formula	symmetry	system	method	remark	result
hexagonal gallium nitride	-	point defect Pt_Ga, net spin 1 μB at charge +2 and 2 μB at charge +1	HSE	such energies were too low in their lab check	vertical luminescence energy for conduction-band electron capture, initial defect charge +2 2.25 eV; vertical photoionisation energy for hole release from charge state +2 0.97 eV
CH3C(N)NC(CH2)CH2 on Cu(111)	-	-	r²SCAN+rVV10//rev-vdW-DF2	the same calculation in rev-vdW-DF2 missed its lab check	formation energy taking CH4(g), NH3(g) and H2(g) as reference states 6.97 eV
the gas-phase dissociative ionization e⁻ + dmp → (CH3)2NCH2CHCH2 + H⁺ + 2 e⁻	-	parent molecule: 3-dimethylaminopropyl radical	r²SCAN-D4//ωB97X-D3(BJ)	not checked against measurements	E_th (thermochemical, 0 K) 15.20 eV
palladium aluminum iodide (Pd5AlI2)	I4/mmm	r2SCAN structure	GGA-PBEsol	without dispersion, so weakly bound layers or chains may lie too far apart	mean Fermi velocity v_F 3.86 ×10⁵ m/s
SnHBr2 + Br⁺ dissociation channel of isolated SnHBr3⁺	-	-	ωB97M-V//ωB97X-D3(BJ)	not checked against measurements	dissociation energy D_0 4.68 eV
low quartz (silica)	-	P_Si-F_O complex, charge +1, spin 1/2, about C1 symmetry, nucleus: F with 1 Si at 1.59 Å, part of the defect, 2.87 Å from the atom with the most spin	r²SCAN on HSE06 geometries	this charge is never the stable one	spin density integrated over the atom's Voronoi cell 0.002 electrons
gaseous CuO2	-	name: copper dioxide	ωB97X-D3(BJ)	a ground state's spin is unsure	Cu–O distance (center to ligand) 1.738 Å; angle between two Cu–O bonds 180 °
clean monoclinic HfO2(-111)	-	ordered monolayer of the thiol C2H6S (R-SH → RS* + H*, R = ethyl, H* on a surface anion), 2.29 molecules per nm², 1 per cell	rev-vdW-DF2	not checked against measurements	SAM formation energy per molecule vs the unfunctionalized surface and gas-phase precursor (negative if exothermic) -1.61 eV; areal reaction energy ΔE/A (uncoated surface and gas as reference, ΔE < 0 favorable) -3.7 eV/nm²
In in place of one Ir atom 0.8 Å below the Si-terminated IrSi(011) surface	-	axes b < a < c, In relaxes off the site	rev-vdW-DF2	-	z(In) − z(top atoms of clean surface) 0.97 Å; off-center displacement of In 1.92 Å; d_min(In–Ir) 2.77 Å; d_min(In–Si) 2.88 Å; QTAIM charge of In 0.46 e; maximum relaxation distance of any host atom 0.25 Å
bare Mo(110) surface	-	C atom (in C5H15N2Si; bonded to 3 H and Si) of reacted SiMe2(NMe2)2 (split into C5H15N2Si (on Mo) and CH3 (on Mo)), coverage 0.89 per nm²	PBEsol ΔSCF on r²SCAN+rVV10 geometries	its lab check passed, but had no case like this; other products may be lower	C 1s binding energy (referenced to the Fermi level, calibrated to one measured line) 284.00 eV
amorphous Ta2O5 slab with a surface OH density of 4.7 nm⁻² after a single ligand exchange between Ru(EtCp)2 and O-H* giving O-Ru(EtCp)* and HEtCp	-	H2 adsorbed, 1.27 nm² cell	transition-state theory on optB88-vdW//r²SCAN+rVV10	not checked against measurements; one patch of a glass that a learned potential made; the adsorbed molecule has a nearly broken bond; the slab has a lower form	Arrhenius activation energy for molecular desorption (250 °C) 0.30 eV; log10 of the first-order rate constant for molecular desorption in s⁻¹ at 150 °C 12.0; log10 of the first-order rate constant for molecular desorption in s⁻¹ at 250 °C 12.7
a free-standing (010) film of 6 cation layers cut from antipolar orthorhombic (Pbca) Hf0.5Zr0.5O2	-	indexed on a 10.0 × 5.2 × 5.1 Å cell, Hf and Zr in alternate planes, in-plane lattice relaxed, with areas as cut, bare	r²SCAN+rVV10	not checked against measurements	average cation Bader charge in cation layer 1 (counted from the surface with the higher vacuum level) 2.58 e; average cation Bader charge in cation layer 2 (counted from the surface with the higher vacuum level) 2.67 e; average cation Bader charge in cation layer 3 (counted from the surface with the higher vacuum level) 2.67 e; average cation Bader charge in cation layer 4 (counted from the surface with the higher vacuum level) 2.67 e; average cation Bader charge in cation layer 5 (counted from the surface with the higher vacuum level) 2.67 e; average cation Bader charge in cation layer 6 (counted from the surface with the higher vacuum level) 2.58 e